Computed values

According to hybrid DFT (HSE06), Au at an interstitial site (Au_i) in cubic InP [F-43m, no. 216] (remark: a lower state may be missing; this method missed its lab check) has a highest stable charge of 1 e and a lowest stable charge of 0.00 e. According to r2SCAN with HSE06 band edges + a polaron self-interaction correction, substitutional Zr on the Si site (ZrSi) in quartz (SiO2) [P3221, no. 154] (remark: such peaks were too low in GaN) has an emission peak if radiative (electron capture at charge +1) of 3.56 eV.